We ran r2SCAN+rVV10 on C14H8Cd3N10S6 in P-1 and found that its energy spacing of the two uppermost valence bands is 0.01 eV. When the strontium zinc manganese fluoride SrZnMnF6 in P312 is calculated with HSE, the calculated energy gap is 4.76 eV.